Calculated properties

| crystal | symmetry | system | theory | remark | result |
|---|---|---|---|---|---|
| RbY₂TlS₄ | P-6m2 | (11-20) slab, slab thickness = 8.0 Å | HSE | - | mean nearest-neighbour distance 2.743 angstrom; z_max − z_min of the slab's atomic positions 7.390 angstrom; minimum nearest-neighbour distance 2.555 angstrom |
| InAl₂P₂Sb | P3m1 | (11-20) slab, slab thickness = 4.1 Å | r²SCAN | - | mean nearest-neighbour distance 2.392 angstrom; z_max − z_min of the slab's atomic positions 3.349 angstrom; minimum nearest-neighbour distance 2.286 angstrom |
| Y3GeTe2 | P-3m1 | (10-10) surface, 11.0 Å film | r²SCAN | - | mean nearest-neighbour distance 2.905 angstrom; z_max − z_min of the slab's atomic positions 10.05 angstrom; minimum nearest-neighbour distance 2.749 angstrom |
| Ga3AlN4 | Cm | (010) surface, 6.3 Å film | r²SCAN | - | mean nearest-neighbour distance 1.856 angstrom; z_max − z_min of the slab's atomic positions 4.861 angstrom; minimum nearest-neighbour distance 1.786 angstrom |
| ullmannite-type IrSbSe | - | (001) slab, slab thickness = 6.2 Å | HSE | - | mean nearest-neighbour distance 2.475 angstrom; z_max − z_min of the slab's atomic positions 4.606 angstrom; minimum nearest-neighbour distance 2.410 angstrom |
| Ti₄MoIr₃ | I4/mmm | (100) slab, slab thickness = 6.6 Å | r²SCAN | - | mean nearest-neighbour distance 2.626 angstrom; z_max − z_min of the slab's atomic positions 4.465 angstrom; minimum nearest-neighbour distance 2.559 angstrom |
| Ir₃Ga₂Al | P4/mmm | (110) slab, slab thickness = 8.5 Å | r²SCAN | - | mean nearest-neighbour distance 2.552 angstrom; z_max − z_min of the slab's atomic positions 6.863 angstrom; minimum nearest-neighbour distance 2.502 angstrom |
| CuSn₂ | Pnma | (001) slab, slab thickness = 5.9 Å | r²SCAN | - | mean nearest-neighbour distance 2.679 angstrom; z_max − z_min of the slab's atomic positions 3.945 angstrom; minimum nearest-neighbour distance 2.519 angstrom |
| Al₂SiS | I-42d | (110) slab, slab thickness = 15.7 Å | HSE | - | mean nearest-neighbour distance 2.385 angstrom; z_max − z_min of the slab's atomic positions 14.55 angstrom; minimum nearest-neighbour distance 2.312 angstrom |
| SrIrRh2Ga4 | R-3m | (10-10) surface, 6.1 Å film | r²SCAN | - | mean nearest-neighbour distance 2.539 angstrom; z_max − z_min of the slab's atomic positions 4.884 angstrom; minimum nearest-neighbour distance 2.370 angstrom |
| Mg4PdAl | - | (100) film, about 10 Å thick, with In for the outermost Mg | GGA-PBEsol | - | mean nearest-neighbour distance 2.704 angstrom; thickness d from the bottommost to the topmost atom 8.472 angstrom; substituent–host nearest-neighbor distance in the film 2.766 angstrom |
| B19 VPt | - | (001) slab, slab thickness = 4.7 Å | r²SCAN | - | mean nearest-neighbour distance 2.606 angstrom; z_max − z_min of the slab's atomic positions 2.833 angstrom; minimum nearest-neighbour distance 2.606 angstrom |
| PtPd2Cu | Cmcm | (001) surface, 3.8 Å film | r²SCAN | - | mean nearest-neighbour distance 2.571 angstrom; z_max − z_min of the slab's atomic positions 1.968 angstrom; minimum nearest-neighbour distance 2.540 angstrom |
| WPtNi₂ | I-4m2 | (100) slab, slab thickness = 3.6 Å | r²SCAN | - | mean nearest-neighbour distance 2.444 angstrom; z_max − z_min of the slab's atomic positions 2.221 angstrom; minimum nearest-neighbour distance 2.390 angstrom |
| HfGe | - | slab model of the (001) surface, ≈10 Å thick, Ge → Si substitution at the outermost Ge sites | GGA-PBEsol | - | mean nearest-neighbour distance 2.602 angstrom; thickness d from the bottommost to the topmost atom 7.815 angstrom; substituent–host nearest-neighbor distance in the film 2.517 angstrom |
| Mg₂HgZnTe₄ | P3m1 | (11-20) slab, slab thickness = 4.5 Å | r²SCAN | - | mean nearest-neighbour distance 2.676 angstrom; z_max − z_min of the slab's atomic positions 2.950 angstrom; minimum nearest-neighbour distance 2.573 angstrom |
| HfZrRuCo | F-43m | (110) slab, slab thickness = 6.7 Å | r²SCAN | - | mean nearest-neighbour distance 2.715 angstrom; z_max − z_min of the slab's atomic positions 4.646 angstrom; minimum nearest-neighbour distance 2.636 angstrom |
| Ni₄ZnAl | C2/m | (100) slab, slab thickness = 15.3 Å | r²SCAN | - | mean nearest-neighbour distance 2.434 angstrom; z_max − z_min of the slab's atomic positions 13.92 angstrom; minimum nearest-neighbour distance 2.368 angstrom |
| Y₂ZrZn₃ | P-3m1 | (10-10) slab, slab thickness = 16.8 Å | r²SCAN | - | mean nearest-neighbour distance 2.922 angstrom; z_max − z_min of the slab's atomic positions 15.55 angstrom; minimum nearest-neighbour distance 2.824 angstrom |
| TaNbN₂ | P-62m | (10-10) slab, slab thickness = 5.9 Å | r²SCAN | - | mean nearest-neighbour distance 2.105 angstrom; z_max − z_min of the slab's atomic positions 4.291 angstrom; minimum nearest-neighbour distance 2.029 angstrom |
| NaYTl₂Cl₆ | R-3 | (11-20) slab, slab thickness = 15.0 Å | HSE | - | mean nearest-neighbour distance 2.716 angstrom; z_max − z_min of the slab's atomic positions 14.12 angstrom; minimum nearest-neighbour distance 2.532 angstrom |
| Ti₂WB₂ | P4/mbm | (100) slab, slab thickness = 6.0 Å | r²SCAN | - | mean nearest-neighbour distance 2.072 angstrom; z_max − z_min of the slab's atomic positions 4.895 angstrom; minimum nearest-neighbour distance 1.739 angstrom |
| thortveitite-type dicalcium diarsenate | - | (110) slab, slab thickness = 16.6 Å | HSE | - | mean nearest-neighbour distance 1.785 angstrom; z_max − z_min of the slab's atomic positions 15.52 angstrom; minimum nearest-neighbour distance 1.654 angstrom |
| Cs2KRhCl6 | Fm-3m | (110) surface, 14.9 Å film | HSE | - | mean nearest-neighbour distance 2.656 angstrom; z_max − z_min of the slab's atomic positions 14.35 angstrom; minimum nearest-neighbour distance 2.316 angstrom |
| InSnI3 | C2/m | (110) surface, 12.9 Å film | HSE | - | mean nearest-neighbour distance 3.019 angstrom; z_max − z_min of the slab's atomic positions 11.96 angstrom; minimum nearest-neighbour distance 2.890 angstrom |
| TiSnS4 | Imma | (110) surface, 7.5 Å film | r²SCAN | - | mean nearest-neighbour distance 2.389 angstrom; z_max − z_min of the slab's atomic positions 5.691 angstrom; minimum nearest-neighbour distance 2.317 angstrom |
| Zr₂Co₃Al | P6₃/mmc | (10-10) slab, slab thickness = 8.7 Å | r²SCAN | - | mean nearest-neighbour distance 2.492 angstrom; z_max − z_min of the slab's atomic positions 7.337 angstrom; minimum nearest-neighbour distance 2.273 angstrom |
| Bi₂InO₄F | C2/m | (010) slab, slab thickness = 6.8 Å | HSE | - | mean nearest-neighbour distance 2.104 angstrom; z_max − z_min of the slab's atomic positions 5.831 angstrom; minimum nearest-neighbour distance 2.005 angstrom |
| FrAuSe | Cmcm | (100) slab, slab thickness = 14.6 Å | HSE | - | mean nearest-neighbour distance 2.852 angstrom; z_max − z_min of the slab's atomic positions 11.19 angstrom; minimum nearest-neighbour distance 2.434 angstrom |
| ZrTiN | Pmmn | (010) slab, slab thickness = 10.3 Å | r²SCAN | - | mean nearest-neighbour distance 2.108 angstrom; z_max − z_min of the slab's atomic positions 8.432 angstrom; minimum nearest-neighbour distance 1.984 angstrom |
| Li2TlMnBr6 | P-1 | (100) surface, 20.8 Å film | r²SCAN | - | mean nearest-neighbour distance 2.584 angstrom; z_max − z_min of the slab's atomic positions 19.98 angstrom; minimum nearest-neighbour distance 2.425 angstrom |
| Tl3CdSb | P21/m | - | GGA-PBEsol | doubtful: the k-mesh, or the interpolation on it, may be too coarse | mean nearest-neighbour distance 3.194 angstrom; lattice constant a 5.297 angstrom; length of lattice vector b 5.076 angstrom; cell length c 10.44 angstrom; conventional unit-cell parameter β 104.1 degrees |